cubic gallium monoarsenide in F-43m, As-site O at the As core of the 90° Lomer dislocation, Burgers vector 1/2⟨110⟩, line along ⟨110⟩, glide plane (001), core structure: 5/7 ring, one defect per 16.0 Å of line | r²SCAN (remark: the crystal between the cell's cores is strongly sheared) | O nearest-neighbour distance at the dislocation core (q = +1): 2.02 Å | Löwdin charge on O at the dislocation core in charge state +1: -0.64 e | core-centre distance of the minimum-energy site, charge +1: 4.2 Å | excess Voronoi volume, in the undecorated dislocation core, of the lowest-energy site for defect charge +1: -10.4 %